{"compound": "a-Si₃N₄ surface bearing 4.3 NH₂ groups and 4.3 NH groups per nm²", "system": "reaction MoCl5 → MoCl5* (in which the surface's Si-N bond parts), slab cell with a surface area of 1.16 nm²", "method": "r2SCAN+rVV10", "remark": "one patch of a glass that a learned potential made; the slab has a lower form", "Cl-Si distance at the transition state (a bond that the reaction forms) [Å]": 2.31, "Si-N distance at the transition state (a bond that the reaction breaks) [Å]": 2.25, "lower bound on the transition state's imaginary frequency [cm-1]": 165}
{"compound": "amorphous SiO2 with 1.4 free OH per nm²", "system": "ligand transfer O* + CCl4 → O-CCl3* + Cl*, which hands Cl to a top Si atom (originally bonded to 4 O), 1.45 nm² cell", "method": "r2SCAN+rVV10", "remark": "one patch of a glass that a learned potential made; the saddle may be that of another motion; the site is in a strained three-membered ring; the surface is metastable, as it has a lower form", "Cl-Si distance at the transition state (a bond that the reaction forms) [Å]": 2.18, "C-O distance at the transition state (a bond that the reaction forms) [Å]": 2.98, "C-Cl distance at the transition state (a bond that the reaction breaks) [Å]": 3.46, "lower bound on the transition state's imaginary frequency [cm-1]": 41}
{"compound": "dimerized Si(100)-(2×1) surface saturated with one H atom per dimer atom", "system": "reaction GeCl4 → GeCl3* + Cl*, slab cell with a surface area of 1.18 nm²", "method": "r2SCAN+rVV10", "Cl-Si distance at the transition state (a bond that the reaction forms) [Å]": 2.30, "Ge-Si distance at the transition state (a bond that the reaction forms) [Å]": 3.31, "Si-Si distance at the transition state (a bond that the reaction breaks) [Å]": 2.97, "lower bound on the transition state's imaginary frequency [cm-1]": 176}